First-principles data

Crystal, Symmetry, System, Method, Remark, Result
ordered Ca₀.₂₅Sr₀.₇₅S, P4/mmm, -, DFT (PBEsol), -, elastic stiffness c13 19.28 GPa; elastic stiffness c33 126.5 GPa; elastic stiffness c44 27.37 GPa; Poisson's ratio νH in the Hill approximation 0.232; longitudinal sound velocity vl (polycrystalline) 5.427 km/s; aggregate shear-wave velocity VS 3.207 km/s
SnTa₄C₂P, P6̄m2, -, r2SCAN meta-GGA, -, electronic density of states near the Fermi level (within about 0.2 eV) 0.374 states/eV per atom
Ba₃SeO₆, R3̄, -, PET-OMat-S+D3(BJ) (machine-learned potential), -, volume per atom 16.2 Å³/atom
Ta2VC2Si, I4mm, -, PET-MAD-S 1.6 (machine-learned potential), -, Hill-averaged shear modulus GH 106.8 GPa; VRH Young's modulus 272.7 GPa; elastic stiffness c11 385.5 GPa; elastic stiffness c12 181.6 GPa; elastic stiffness c13 82.01 GPa; elastic stiffness c33 378.6 GPa
Ba6Se3TeS2, C2/m, "-3% biaxial strain in the (001) plane, other dimensions held", DFT (PBEsol), without LO-TO splitting, maximum zone-center phonon frequency (no LO-TO splitting) 204 cm^-1
Al₅Hf₃B, R32, -, r2SCAN meta-GGA, -, D_calc 7.724 g/cm3; mean nearest-neighbour (NN) spacing 2.473 Å; unit-cell edge length a 7.221 Å; lattice constant c 9.731 Å; mean interatomic distance between boron and its 3 nearest neighbouring atoms 2.256 Å; mean interatomic distance between aluminum and its 3 nearest neighbouring atoms 2.444 Å
MgAgCsTe₂, I4̄m2, +1.5% uniaxial strain along [100], PBEsol+D3(BJ)-ATM, -, lowest ω_opt(Γ) (< 0 if imaginary) 49.94 cm^-1; ε∞ (isotropic average) 6.648; isotropically averaged refractive index n(λ → ∞) 2.578
CrB-type vanadium monoboride, Cmcm, -, HSEsol, -, electronic density of states near the Fermi level (within about 0.2 eV) 0.223 states/eV per atom; ⟨vF⟩ 4.857 10⁵ m/s
Be₅HgS₃Se₃, P3m1, -, DFT-LDA, -, ΔEf -0.80 eV/atom
YAsO2F2, P-4m2, -, DFT (PBEsol), -, orientationally averaged effective hole mass (harmonic average) 1.135 m₀; 50th-percentile optical transition energy 6.162 eV
Nb4Rh4Sn3Sb, P-43m, -, DFT-LDA, -, electronic density of states near the Fermi level (within about 0.4 eV) 0.843 states/eV per atom
In2Al4P3As3, P3m1, -1% biaxial strain in the (0001) plane, r2SCAN meta-GGA, -, E_strain 2.434 meV atom⁻¹; mean in-plane stress σ∥ (positive = tensile) -1.690 GPa
CuAl2AsTe2, I-4m2, -, WC, -, computed minimum direct energy gap 0.787 eV
caesium graphite, P6/mmm, -, DFT (PBEsol), -, basal-plane ρe-ph at 300 K 11.40 micro-ohm cm; phonon-limited electrical resistivity ρc at 300 K 282.2 micro-ohm cm; λe-ph 0.432; electronic mean free path ℓ at 300 K 14.48 nm
Ge₂N₂O, Cmc2₁, "+3% uniaxial strain along [010], other dimensions held", MGGAC, -, computed energy gap 3.82 eV
InSc₂Y₃N₆, Cmmm, -, r2SCAN meta-GGA, -, lowest ω_opt(Γ) (< 0 if imaginary) -49.29 cm^-1